DFT results

formula; case; functional; remark; ¹⁷O quadrupolar coupling constant C_Q [MHz]; asymmetry η_Q of the quadrupole coupling tensor
underdense amorphous InGaZnO4 of density 4.75 g/cm³; "O atom (bonded to 2 Ga and 1 Zn; 3.78 Å from the defect) at an O vacancy (charge 0; the missing O was bonded to 1 In, 1 Ga and 1 Zn; nearest metals Ga at 1.5 Å, In at 1.9 Å, Zn at 2.2 Å, Ga at 3.3 Å and Ga at 3.4 Å)"; r²SCAN; "such values missed their lab check; a learned potential made the glass"; 4.28; 0.63